DFT results

| crystal | symmetry | case | theory | lowest zone-center optical phonon frequency (negative if imaginary) [cm-1] |
|---|---|---|---|---|
| GaAlPSb | Pmm2 | +2% biaxial strain in the (010) plane | PET-OMat-S+D3(BJ) (machine-learned potential) | 75.10 |